Simulation summary

When the (001) surface of CoGeO3 (C2/c) (9.9 Å film) is calculated with HSE, the ⟨dNN⟩ is 1.785 angstrom, the slab thickness d between the centres of the outermost atoms is 9.035 angstrom and the minimum atomic pair distance r_min is 1.699 angstrom.
When the MgPt5Ag2(100) surface (#139) (7.9 Å slab) is calculated with HSE, the work function Φ is 4.87 eV.
We ran MS-B86bl on the neutral Se self-interstitial in Zn6S5Se (#21) (24-atom supercell, elemental reference states) (remark: doubtful: it includes the strain energy of another functional's geometry) and found that its E_form is 2.89 eV.
We ran DFT-LDA on an As-on-Si substitution (site 3 of 9) in Sn7Si9 (#8) (1 out of 27) (remark: doubtful: it includes the strain energy of another functional's geometry) and found that its substitution energy is 0.09 eV.
When the neutral H interstitial in potassium hexafluoroiridate(IV) (#164) (27 atoms per supercell) is calculated with DFT-LDA, the net spin magnetisation per cell is 2 Bohr magnetons and the largest atomic spin magnetic moment is 0.552 Bohr magnetons.
When BaSrCd3Hg (R3m) is calculated with PET-OMAD-S (machine-learned potential), the Hill-averaged shear modulus GH is 17.14 GPa, the Hill-averaged Young's modulus is 44.08 GPa, the maximum phonon frequency at Γ (simulation cell) is 131.0 cm⁻¹, the formation energy referenced to the F-43m phases of BaSrHg4 and BaSrCd4 is -9.248 meV atom⁻¹, the Poisson's ratio (Voigt–Reuss–Hill average) is 0.286 and the longitudinal wave speed cL in a polycrystal is 2.733 km/s.
We ran PET-OMat-S (machine-learned potential) on the ScNbP(001) surface (#62) (12.3 Å slab) and found that its surface energy per unit area is 1.67 J m-2.
When the RuNi3Cu2(11-20) surface (#156) (5.1 Å slab) is calculated with HISS, the magnetic moment per atom is 0.83 μ_B/atom.
We ran HSE on a Sb-on-S substitution (site 2 of 3) in Mg2Cd3S3Te2 (#8) (1 out of 9) (remark: doubtful: it includes the strain energy of another functional's geometry) and found that its substitution energy is 2.56 eV.
We ran SevenNet-l3i5 (machine-learned potential) on InSeO3F (P-1) and found that its volume is 15.2 Å3/atom.
When Ta3NbMn2Ru6 (#107) is calculated with AM05, the magnetic moment per atom is 0.73 μ_B/atom.
We ran HSE06+D3(BJ) on Nb3Te5Se (#8) and found that its computed band gap is 0.00 eV.
We ran GGA-PBEsol on Pt substituting for Ag (next to 10 Ag and 2 Ni) in NiAg8 (I4/mmm) (1 in 24) and found that its near-Fermi-level density of states (DOS, window half-width ≈ 0.4 eV) is 0.500 states/eV per atom.
We ran r2SCAN+SOC on an Ag-on-Zn substitution in CaMgZn2Al2 (#164) (1 out of 12) and found that its substitution energy is -0.04 eV.
When the TiPdZn2(110) surface (#216) (4.3 Å slab) is calculated with PET-MAD-S 1.6 (machine-learned potential), the surface energy per unit area is 1.51 J m-2.
When a neutral Mo-on-Se antisite (next to 4 Mo) in Chevrel-phase YMo6Se8 (30 atoms per supercell) is calculated with r²SCAN, the near-Fermi-level density of states (DOS, window half-width ≈ 0.4 eV) is 0.102 states/eV per atom.
When Y3Zn2Si4 (#12) is calculated with r²SCAN, the near-Fermi-level density of states (DOS, window half-width ≈ 0.2 eV) is 0.290 states/eV per atom.
When a Hg-on-In substitution in Nb3In (#123) (1 out of 8) is calculated with HSE, the substitution energy is 0.43 eV.
We ran r2SCAN+rVV10 on Ba2V3O9 (P21) (remark: doubtful: differences from other cells or methods may come from unequal k-meshes, smearings or other settings) and found that its largest atomic spin magnetic moment is 0.768 Bohr magnetons.
We ran rev-vdW-DF2 on Ti5NbNi6Ag3 (#8) (two widely spaced dopants) (remark: doubtful: it includes the strain energy of another functional's geometry) and found that its energy of the pair relative to the two isolated defects is -0.017 eV.
We ran GGA-PBEsol on the indium bismuthide(100) surface (#129) (4.9 Å slab) (remark: doubtful) and found that its near-Fermi-level density of states (DOS, window half-width ≈ 0.2 eV) is 0.239 states/eV per atom.
When a N-on-O substitution (3-fold site) in BaNiSe2O8 (#148) (1 out of 32) is calculated with HSE, the computed widest band gap in the vicinity of the Fermi level is 2.996 eV, the computed gap between the highest occupied and lowest unoccupied levels is 2.996 eV, the net spin magnetisation per cell is 9 Bohr magnetons and the largest atomic spin magnetic moment is 1.782 Bohr magnetons.
When La2Rh4Ga3Al (#115) is calculated with AM05, the near-Fermi-level density of states (DOS, window half-width ≈ 0.4 eV) is 0.560 states/eV per atom.
When cotunnite-type calcium fluoride is calculated with HSE, the computed widest band gap in the vicinity of the Fermi level is 9.833 eV and the computed gap between the highest occupied and lowest unoccupied levels is 9.833 eV. Experimentally, CaF2 (Fm-3m) has a band gap of 12.0 eV (298 K).
We ran r²SCAN on Hf2Zr2PtAu3 (I4mm) and found that its volume is 19.3 Å3/atom.
We ran r²SCAN on a Fe-on-Rh substitution in HfZrMoRh (#216) (1 out of 8) and found that its near-Fermi-level density of states (DOS, window half-width ≈ 0.4 eV) is 0.718 states/eV per atom, its spin polarisation of the electronic states near the Fermi level is -15.68 %, its net spin magnetisation per cell is 3.801 Bohr magnetons and its largest atomic spin magnetic moment is 3.067 Bohr magnetons.
When a Ta-on-Zr substitution (15-fold site) in Zr5Ge3 (#193) (5% Ta doping) is calculated with HSE, the near-Fermi-level density of states (DOS, window half-width ≈ 0.4 eV) is 0.417 states/eV per atom.
We ran MS-B86bl on the SrAg3Ga(100) surface (#107) (4.7 Å slab) and found that its computed band gap is 0.00 eV.
When the Hf2Pt2AlSb(110) surface (#122) (6.6 Å slab) is calculated with HSE, the computed band gap is 0.00 eV.
When CaMg2CdTeSe3 (Immm) is calculated with r²SCAN, the effective mass of electrons is 0.31 m₀.
When the (11-20) surface of CaBi2O6 (P-31m) (8.3 Å film) is calculated with SCAN+rVV10 (remark: doubtful: it includes the strain energy of another functional's geometry), the surface energy per unit area is 1.24 J m-2.
We ran r²SCAN on the (100) surface of Cs2TlVSe4 (I-42m) (8.4 Å film) and found that its ionization potential is 5.43 eV.